Q: What does r2SCAN ΔSCF on r2SCAN+rVV10 geometries give for a Cl atom (bonded to Hf; one of 2 alike) of intact adsorbed HfCl4 on bare Si0.5Ge0.5(100), with buckled dimers (p(2×2)) (coverage 0.82 per nm²) (remark: not checked against measurements; one random arrangement of the alloy; less sure, as electrons probably drifted into a level that the hole pulls down)?
A: The Cl 2p3/2 binding energy shift relative to Cl bonded to Hf in gas-phase HfCl4 is -2.37 eV and the final-state relaxation contribution to the Cl 2p3/2 chemical shift from chlorine bonded to hafnium in the free HfCl4 molecule is -1.91 eV.

Q: What does LAK on r2SCAN geometries give for an O atom (bonded to 1 In, 1 Ga and 1 Zn; 3.99 Å from the defect) at an O vacancy with one H 2.3 Å away (charge -1; as H on metal; the missing O was bonded to 1 In and 2 Ga; the metals nearest to the vacant site are Ga at 1.7 Å, In at 1.7 Å, Ga at 2.2 Å, Zn at 3.2 Å and In at 3.2 Å) in amorphous oxide with a metal composition of In:Ga:Zn = 2:1:1 (remark: such values missed their lab check; a learned potential made the glass; it may ionize in a larger cell; metals trap two of the electrons, and in HSE06 such forms are almost never as stable as charge +1)?
A: The C_Q (e²qQ/h) of ¹⁷O is 4.60 MHz.

Q: What does LAK on r2SCAN geometries give for an O atom (bonded to 3 In; 3.49 Å from the defect) at interstitial H (charge +1; as a hydroxyl; nearest metals In at 2.6 Å, In at 2.7 Å, In at 2.7 Å, In at 3.0 Å and In at 3.1 Å) in amorphous oxide with a metal composition of In:Ga:Zn = 4:1:1 (remark: such values missed their lab check; a learned potential made the glass)?
A: The C_Q (e²qQ/h) of ¹⁷O is 3.10 MHz.

Task: estimate the r2SCAN+rVV10 result for a wurtzite-phase Al0.67Sc0.33N (0001) layer between two grounded Ti-terminated TiN (111) contacts (8 cation planes thick, ordered alloy with zigzag chains of the rarer cation, rock-salt TiN strained to fit the film, single domain, with Ga in place of all the outermost cations at its top interface, polarized toward the top interface, at the interface that the polarization points away from) (remark: not checked against measurements; the electrode is strained by up to 5.6%; an interface reacted).
Answer: d_int (last cation plane of the film to first plane of the electrode) 2.45 Å, vertical buckling in the electrode's terminating layer at the interface 0.08 Å, electrode Bader charge (half nearest the interface) 5.79 e/nm², mean N Bader charge (outermost N sites of the film) -2.20 e and greatest out-of-plane protrusion of the film's N atoms past its interfacial cation layer 0.85 Å